formula & symmetry & system & functional & remark & result \\
\hline
zinc-blende ZnS & - & nickel incorporated on the zinc sublattice, spin-polarized, total moment 2 μB at charge state 0 and 1 μB at charge state -1 & DD-r²SCAN & such values missed their lab check & 0 K emission peak width (FWHM) for capture of a CBM electron by the 0 charge state 0.20 eV; free-to-bound emission linewidth at 0 K (hole capture in charge state -1) 0.20 eV \\
wurtzite gallium(III) nitride & P6₃mc & sodium incorporated on the gallium sublattice, charge -1, Cs but nearly C3v symmetry, local vibrational mode: the 5th highest of 8, in a phonon gap & r²SCAN & its lab check passed, but had no case like this; a nearby empty level may soften the modes too much & ω_harm 508 cm-1 \\
amorphous Ga-Zn oxide (Ga:Zn = 1:2) & - & Ga atom (bonded to 4 O; 2.37 Å from the defect) at an O vacancy (charge 0; the missing O was bonded to 2 Ga and 1 Zn; nearest metals Zn at 1.5 Å, Ga at 1.9 Å, Ga at 2.4 Å, Zn at 3.2 Å and Zn at 3.4 Å) & r²SCAN & such values missed their lab check; a learned potential made the glass & ⁷¹Ga C_Q 19.9 MHz; EFG asymmetry parameter η 0.48 \\
V_O in a-Ga-Zn-O (Ga:Zn = 1:1) & - & avg. of 3 O sites, NN = 3 Ga & HSE & a learned potential made the glass; not checked against measurements; the RPA puts such levels lower in energy & transition level ε(2+/0) measured down from the CBM 0.19 eV; Ec − E(+2/0), both charge states taken after any downhill hop 0.07 eV \\
amorphous oxide with a metal composition of In:Ga:Zn = 1:4:1 & - & O atom (neighbours Ga at 1.86 Å (which has 4 O), Ga at 1.88 Å (4 O), Ga at 1.89 Å (5 O)), defect-free quenched configuration #4, spectral broadening 1 eV, measured ZnO peak used as the energy calibration standard & r²SCAN with half a core hole & not checked against measurements; a learned potential made the glass & σ_peak of the O K-edge absorption (single peak) 1.27 Mb \\
amorphous InGaZnO4 (cooled at 3 K/ps) & - & O atom (neighbours Ga at 1.81 Å (which has 4 O), Ga at 1.82 Å (4 O), Zn at 2.01 Å (5 O)), defect-free, quenched sample 6, 1 eV broadening, energy scale calibrated to ZnO's measured peak & LAK with a full core hole on r²SCAN geometries & not checked against measurements; a learned potential made the glass & X-ray absorption cross-section σ at O K-edge peak 1 of 2 1.20 Mb; peak absorption cross section at the oxygen K edge (2nd peak out of 2) 0.50 Mb \\
gas-phase dissociative ionization e⁻ + GaMe2(OAc) → GaMe(OAc) + CH3⁺ + 2 e⁻ & - & - & CCSD(T)//ωB97X-D3(BJ) & not checked against measurements & 0 K thermochemical limit for the reaction 13.19 eV \\
SiCl4 adsorbed on Si-terminated C54-TiSi2(111) precovered with 10.3 Cl per nm² & - & 1.36 nm² cell & rev-vdW-DF2 & the surface itself rearranges; the layer rearranges into a lower form than its reference; an adsorbed state may be short-lived; the layer has a lower arrangement that the search missed; may include a further rebuilding of the surface & longest intra-adsorbate Cl-Si bond length 2.04 Å \\
monoclinic gallia & - & lithium–beryllium defect pair (Liᵢ–Be(Ga)), lowest-energy configuration for each charge state & HSE & the supercell may bias an open shell's anisotropy; not checked against measurements & biaxial strain coefficient of the formation energy ((001) plane, tensile strain positive) in charge state +1, Fermi energy at the valence-band maximum 27 meV/%; formation energy strain slope, uniaxial tension ∥ [100], q = +1, EF − E_VBM = 0 -75 meV/% \\
reaction in which HF₂⁻, accompanied by NH₄⁺, splits the Si–N bond of the silicon nitride model fragment Si(NH₂)F₂-N(SiH₃)₂ in an aqueous medium & - & 3 additional explicit water molecules, 1 M preassociated etchant, associative pathway & LC-ωPBE-D3(BJ)/SMD//B3LYP-D4 & this method missed its lab check; probably overstates the barrier, as another protonated group would leave first; ωB97M-V's Si-N barriers are far below those from measured etch rates & free energy of activation ΔG_act (25 °C, max. rise from reactants or any prior minimum) 46.6 kJ mol⁻¹; log10 of the per-bond transition state theory rate in s⁻¹ at 25 °C with 1 M preformed etchant complex 4.6 \\
h-boron nitride & P6₃/mmc & magnesium incorporated on the boron sublattice, spin-polarized, total moment 2 μB at charge state +1 and 1 μB at charge state 0 & r²SCAN & it has rearranged away from the named sites; the carrier changes its orbital on the way; such barriers missed their lab check, and real ones can be far lower & Marcus barrier for hole capture in charge state 0 0.00 eV \\
OH adsorbed on Al/Co-terminated CoAl(110) precovered with 6.6 AlCl per nm² & - & 0.91 nm² cell & optB88-vdW//rev-vdW-DF2 & the same calculation in rev-vdW-DF2 missed its lab check on clean surfaces & E_form using H₂O gas and H₂ gas as references -0.76 eV; adsorption energy penalty vs. the clean surface (positive = weaker binding) 0.16 eV \\
cyclo[CCH(O)CH₂CH₂CCHCHCH]* → CHCHCCH(O)CH₂CH₂CCH* on Rh(100) & - & - & RPBE//rev-vdW-DF2 & - & reaction barrier measured from the adsorbed reactant 0.80 eV \\
titanium monosilicide (TiSi) & Pnma & vacancy–hydrogen defect pair (V(Ti)–Hᵢ) & r²SCAN + defect scattering theory & not checked against measurements; only the initial slope, as a whole at.% may add far less & direction-averaged residual resistivity per atomic percent in the dilute limit 97.9 μΩ cm per at.%; dρ_0,a/dc (c → 0) 107 μΩ cm per at.%; Δρ0,b/c in the dilute limit 92.6 μΩ cm per at.%; out-of-plane (c-axis) residual resistivity per at.%, dilute limit 94.4 μΩ cm per at.% \\
α-aluminium oxide & - & hafnium–germanium defect pair (Hf(Al)–Ge(Al)), charge 0, atom: Hf with 6 O at 2.04 to 2.12 Å and 1 Ge at 2.56 Å, part of the defect & r²SCAN & - & QTAIM atomic charge of Hf in the ground state 2.50 e \\
gaseous TeH(NiPr2)⁺ & - & doublet, cation of: (diisopropylamido)hydridotellurium & ωB97X-D3(BJ) & the ion is at best metastable & ZPE 5.541 eV \\
HfZrO4 & Pc & Sr on Hf's site next to Y on Hf's site, polar orthorhombic phase, Hf and Zr in alternate (001) planes, charge -1, atom: O with 1 O at 1.49 Å, 1 Zr at 2.14 Å, 1 Y at 2.24 Å and 1 Sr at 2.48 Å, 2.2 Å from the defect & r²SCAN ΔSCF & such values missed their lab check; less sure, as charge may have moved towards the hole & O 1s XPS chemical shift vs. the equivalent site in the defect-free crystal 2.77 eV; O 1s XPS chemical shift vs. the mean of all oxygen sites in the defect-free crystal 2.54 eV; final-state term of the O 1s CLS (referenced to the equivalent site in the defect-free bulk) 0.00 eV \\
MgZnO₂ & Pmc2₁ & boron incorporated on the magnesium sublattice, ordered alloy, at the chemical-potential limit that minimizes the defect formation energy, μ_B = -2.01 eV and μ_Mg = -2.66 eV referenced to the elements & r²SCAN with HSE06 band edges & the host itself is unstable; the chemical potentials are unsure; not checked against measurements & formation energy in the +1 charge state with the Fermi level at the valence band maximum -1.89 eV; ΔHf (EF = E_VBM + Eg/2) 0.04 eV \\
TiO2 & P42/mnm & rutile-type structure, in shear on (010) along [001], other stresses relaxed & r²SCAN & past the first instability in r2SCAN & stiffness of the softest long-wavelength acoustic mode at a shear strain of 3.5% 45.5 GPa; stiffness of the softest long-wavelength acoustic mode at a shear strain of 7% 44.5 GPa; stiffness of the softest long-wavelength acoustic mode at a shear strain of 14% 40.3 GPa; stiffness of the softest long-wavelength acoustic mode at a shear strain of 21% 33.1 GPa; stiffness of the softest long-wavelength acoustic mode at a shear strain of 31.5% 9.8 GPa \\
amorphous oxide with a metal composition of In:Ga:Zn = 1:2:1 & - & In atom (bonded to 5 O; 3.73 Å from the defect) at an O vacancy holding two H (charge +2; as one H on metal and a hydroxyl; the missing O was bonded to 2 In, 1 Ga and 1 Zn; nearest metals Zn at 2.0 Å, In at 2.2 Å, In at 2.3 Å, Ga at 2.5 Å and In at 3.4 Å) & r²SCAN & such values missed their lab check, which had only other elements; a learned potential made the glass & ¹¹⁵In NQCC (C_Q) 414 MHz; EFG asymmetry parameter η 0.72 \\
the reaction Ta(CH3)3Cl2* → Ta(CH3)3Cl* + Cl* on Si-terminated TaSi2(10-12) precovered with 13.8 H per nm² & - & 1.53 nm² cell & rev-vdW-DF2 & the surface itself rearranges & Ta-Cl bond length in the transition state (breaking bond) 3.36 Å; magnitude of the imaginary frequency at the transition state in the rigid-slab approximation 23 cm-1; q_ads(TS), net Bader charge -0.24 e; change in forward activation energy on including zero-point energy -0.04 eV \\
amorphous In-Ga-Zn oxide (In:Ga:Zn = 3:1:2) & - & O atom (bonded to 2 In and 2 Zn; 3.50 Å from the defect) at an O vacancy (charge +2; the missing O was bonded to 3 In; nearest metals In at 2.5 Å, In at 2.6 Å, In at 3.0 Å, Zn at 3.2 Å and Zn at 3.4 Å) & r²SCAN & not checked against measurements; a learned potential made the glass; without the cell's charged background, about 0.2 eV higher per unit of positive charge; with the core hole its sign may differ & O 1s XPS binding energy shift (initial-state approximation) referenced to the mean of all O sites in the defect-free film -0.12 eV; initial-state O 1s core-level binding energy shift relative to the same atom in the defect-free structure -0.02 eV \\
amorphous ternary oxide containing gallium and zinc in a mole ratio of 2 to 1 & - & O atom (neighbours Ga at 1.82 Å (which has 4 O), Ga at 1.95 Å (5 O), Zn at 1.98 Å (4 O)), defect-free quenched configuration #4, spectral broadening 1 eV, measured ZnO peak used as the energy calibration standard & LAK with a full core hole on r²SCAN geometries & not checked against measurements; a learned potential made the glass & X-ray absorption cross-section σ at O K-edge peak 1 of 2 1.00 Mb; peak absorption cross section at the oxygen K edge (2nd peak out of 2) 0.78 Mb \\
c-indium sesquioxide & - & fluorine–hafnium defect pair (Fᵢ–Hf(In)), q = 0, 6-fold coordinated In site, host In–O bond lengths 2.13–2.23 Å & r²SCAN & such values missed their lab check & O 1s BE shift vs. defect-free bulk in the initial-state approximation (single atom 3.2 Å from the defect centre, higher-valued of 2 environments at this distance) 0.01 eV; initial-state O 1s BE shift vs. pristine bulk (one atom at 3.4 Å from the defect center, lower-valued of 2 distinct environments there) -0.44 eV; O 1s BE shift vs. defect-free bulk in the initial-state approximation (single atom 3.4 Å from the defect centre, higher-valued of 2 environments at this distance) -0.07 eV; initial-state contribution to the O 1s XPS binding-energy shift from the pristine crystal, averaged over 2 atoms 3.6 Å from the defect centre 0.09 eV; initial-state O 1s core-level shift ΔEB with respect to the perfect crystal for the atom at 5.8 Å from the defect centre -0.14 eV \\